Calculated properties

According to r²SCAN+rVV10, a Cl atom (in C3H7Cl2Si; bonded to Si; one of 2 alike) of the adsorbed product of the step Si-H* + Si(nPr)Cl3 → Si-Si(nPr)Cl2* + HCl on Si(100)-(2×1):H with H–Si–Si–H dimers (coverage 0.85 per nm²) (remark: the product may have lower forms) has a Cl–Si bond length of 2.08 Å and a Δz above the uppermost heavy atom of the adsorbate-free surface of 3.0 Å.